clean (0001) surface of Ru, reaction Ta(NMe2)5 → Ta(NMe2)4* + NMe2* (dissociative adsorption), 1.01 nm² cell / r²SCAN+rVV10 (remark: crowded by its periodic images) / R(Ta-N) in the transition-state geometry, bond broken 2.73 angstrom / lower limit of the transition-state imaginary frequency 262 cm⁻¹